Computed values

| Formula | Symmetry | Theory | Result |
|---|---|---|---|
| mercurous sulphate (Hg2SO4) | No. 13 | r2SCAN+D4 | minimum optical vibrational frequency 31 cm^-1; highest Γ-point phonon frequency including LO–TO splitting 1232 cm^-1; total width Δω of the hyperbolic spectral ranges 384 cm^-1; wavenumber of the lowest infrared-active vibration 31 cm^-1 |
| HfS3 | P21/m | r2SCAN+rVV10 | minimum optical vibrational frequency 73 cm^-1; highest Γ-point phonon frequency including LO–TO splitting 531 cm^-1 |
| NaAlC2N4 | No. 12 | r2SCAN+rVV10 | minimum optical vibrational frequency 181 cm^-1; highest Γ-point phonon frequency including LO–TO splitting 2297 cm^-1; total width Δω of the hyperbolic spectral ranges 477 cm^-1 |
| HfBa2Te2Se2 | No. 139 | r2SCAN+rVV10 | minimum optical vibrational frequency 49 cm^-1; highest Γ-point phonon frequency including LO–TO splitting 266 cm^-1 |
| Ag2BaSe2 | No. 141 | r2SCAN+rVV10 | minimum optical vibrational frequency 12 cm^-1; highest Γ-point phonon frequency including LO–TO splitting 254 cm^-1; Ba vibrational wavenumber (in phase with its own images) 91 cm^-1 |
| YNaCl4 | No. 2 | r2SCAN+rVV10 | minimum optical vibrational frequency 61 cm^-1; highest Γ-point phonon frequency including LO–TO splitting 328 cm^-1; Na vibrational wavenumber (in phase with its own images) 145 cm^-1 |
| lithium hexafluorostannate (Li2SnF6) | No. 162 | r2SCAN+rVV10 | minimum optical vibrational frequency 177 cm^-1; wavenumber of the lowest infrared-active vibration 187 cm^-1; negative-permittivity bandwidth in the 30–330 cm⁻¹ range 18 cm^-1 |
| 2H-SnS2 | P-3m1 | r2SCAN+rVV10 | minimum optical vibrational frequency 208 cm^-1; highest Γ-point phonon frequency including LO–TO splitting 359 cm^-1 |
| lambda-tantalum(V) oxide | No. 55 | r2SCAN+rVV10 | minimum optical vibrational frequency 60 cm^-1; highest Γ-point phonon frequency including LO–TO splitting 966 cm^-1 |
| TlLiCs2F6 | No. 225 | r2SCAN meta-GGA | minimum optical vibrational frequency 81 cm^-1; wavenumber of the lowest infrared-active vibration 87 cm^-1; negative-permittivity bandwidth in the 30–330 cm⁻¹ range 154 cm^-1 |
| sulfuric anhydride (SO3) | No. 14 | r2SCAN+rVV10 | minimum optical vibrational frequency 52 cm^-1; highest Γ-point phonon frequency including LO–TO splitting 1532 cm^-1; total width Δω of the hyperbolic spectral ranges 480 cm^-1; wavenumber of the lowest infrared-active vibration 322 cm^-1 |
| Li4SeBr2 | R3m | r2SCAN+D4 | minimum optical vibrational frequency 20 cm^-1; highest Γ-point phonon frequency including LO–TO splitting 423 cm^-1; total width Δω of the hyperbolic spectral ranges 216 cm^-1; wavenumber of the lowest infrared-active vibration 65 cm^-1 |
| AlNaTe2 | No. 140 | r2SCAN+rVV10 | minimum optical vibrational frequency 62 cm^-1; highest Γ-point phonon frequency including LO–TO splitting 346 cm^-1; Na vibrational wavenumber (in phase with its own images) 97 cm^-1 |
| KBSe2 | C2/c | r2SCAN+rVV10 | minimum optical vibrational frequency 9 cm^-1; highest Γ-point phonon frequency including LO–TO splitting 699 cm^-1; K vibrational wavenumber (in phase with its own images) 100 cm^-1 |
| ordered SrPd9Sb1.5P3.5 | No. 156 | r2SCAN meta-GGA | minimum optical vibrational frequency 18 cm^-1; highest zone-centre vibrational wavenumber excluding the longitudinal-optical (LO) shift 430 cm^-1; Sr vibrational wavenumber (in phase with its own images) 44 cm^-1 |
| TaO2Br | Cmcm | r2SCAN+rVV10 | minimum optical vibrational frequency 50 cm^-1; highest Γ-point phonon frequency including LO–TO splitting 882 cm^-1 |
| AlN3Cl2 | No. 12 | r2SCAN+rVV10 | minimum optical vibrational frequency 52 cm^-1; highest Γ-point phonon frequency including LO–TO splitting 2408 cm^-1; total width Δω of the hyperbolic spectral ranges 426 cm^-1; wavenumber of the lowest infrared-active vibration 193 cm^-1 |
| ordered Cs0.5Na0.5F | No. 225 | r2SCAN+rVV10 | minimum optical vibrational frequency -51 cm^-1 |
| LiSb5S8 | No. 2 | r2SCAN+rVV10 | minimum optical vibrational frequency 33 cm^-1; highest Γ-point phonon frequency including LO–TO splitting 407 cm^-1 |
| NaScSe2 | R-3m | r2SCAN+rVV10 | minimum optical vibrational frequency 133 cm^-1; highest Γ-point phonon frequency including LO–TO splitting 307 cm^-1; total width Δω of the hyperbolic spectral ranges 78 cm^-1 |
| TlC2N3 | Cmcm | r2SCAN+rVV10 | minimum optical vibrational frequency 15 cm^-1; highest Γ-point phonon frequency including LO–TO splitting 2311 cm^-1; total width Δω of the hyperbolic spectral ranges 289 cm^-1 |
| CsSnBr3 | I4/mcm | r2SCAN+rVV10 | minimum optical vibrational frequency 15 cm^-1; highest Γ-point phonon frequency including LO–TO splitting 162 cm^-1; Cs vibrational wavenumber (in phase with its own images) 41 cm^-1 |
| titania (TiO2) | No. 162 | r2SCAN+rVV10 | minimum optical vibrational frequency -44 cm^-1 |
| niobium oxytrifluoride (NbOF3) | No. 63 | r2SCAN+rVV10 | minimum optical vibrational frequency 67 cm^-1; highest Γ-point phonon frequency including LO–TO splitting 1030 cm^-1; total width Δω of the hyperbolic spectral ranges 740 cm^-1 |
| PbSrI4 | No. 26 | r2SCAN+rVV10 | minimum optical vibrational frequency 26 cm^-1; maximum vibrational wavenumber 149 cm^-1 |
| SrLi2NF | No. 63 | r2SCAN+rVV10 | minimum optical vibrational frequency 93 cm^-1; highest Γ-point phonon frequency including LO–TO splitting 607 cm^-1; total width Δω of the hyperbolic spectral ranges 336 cm^-1 |
| MgPbSe2 | No. 156 | r2SCAN+rVV10 | minimum optical vibrational frequency 46 cm^-1; highest Γ-point phonon frequency including LO–TO splitting 329 cm^-1; total width Δω of the hyperbolic spectral ranges 123 cm^-1 |
| VCu2RbS4 | No. 40 | r2SCAN+rVV10 | minimum optical vibrational frequency 50 cm^-1; highest Γ-point phonon frequency including LO–TO splitting 499 cm^-1; Rb vibrational wavenumber (in phase with its own images) 68 cm^-1 |
| NaLiCl2 | Fd-3m | r2SCAN+rVV10 | minimum optical vibrational frequency 99 cm^-1; wavenumber of the lowest infrared-active vibration 169 cm^-1; negative-permittivity bandwidth in the 30–330 cm⁻¹ range 115 cm^-1 |
| LiAgZnS2 | P2/m | r2SCAN+rVV10 | minimum optical vibrational frequency 22 cm^-1; highest Γ-point phonon frequency including LO–TO splitting 442 cm^-1; Ag vibrational wavenumber (in phase with its own images) 62 cm^-1 |
| Ti9Zr5S28 | No. 10 | r2SCAN+rVV10 | minimum optical vibrational frequency 27 cm^-1; highest Γ-point phonon frequency including LO–TO splitting 382 cm^-1 |
| TlAsTe2 | No. 166 | r2SCAN+rVV10 | minimum optical vibrational frequency 37 cm^-1; highest Γ-point phonon frequency including LO–TO splitting 174 cm^-1 |